Compound	Symmetry	Method	Remark	E<sub>surf</sub> [J m⁻²]
rhombohedral AlCr<sub>3</sub>Mg<sub>2</sub>S<sub>8</sub> (11-23)	R-3m	r2SCAN	may be polar	0.91